1. Y5Ge3 in P63/mcm: r2SCAN plasma energy (a) 1.6 eV, plasma energy (c) 1.8 eV